We ran r2SCAN+U on SrCu$_{3}$O$_{4}$ [Cmmm] and found that its net spin moment is 0.00 μ_B/atom.
When a (230)-oriented surface of wurtzite-derived Zn$_{3}$WN$_{4}$ is calculated with r²SCAN, the specific surface energy is 1.07 J/m2.